First-principles data

Crystal	Space group	Theory	ΔE_f [eV/atom]
Mn2La2O3Se2	I4/mmm	DFT-r2SCAN	-2.54
Zn2SiTe4	I-4	r²SCAN+rVV10	-0.32
In3AsTeSe2	Cm	r²SCAN+rVV10	-0.50
Al2Ca5Si3O14	P1	DFT-r2SCAN	-3.25
NbVSi4	P2	DFT-r2SCAN	-0.47
In2YSe4	R-3m	r²SCAN+rVV10	-1.10
TmAgSn	P63mc	r²SCAN+rVV10	-0.65
YSeBr	Pmmn	DFT-r2SCAN	-2.19